Calculated properties

Ca3GdNP2 (Immm, no. 71) | HSEsol | theoretical band gap 0.87 eV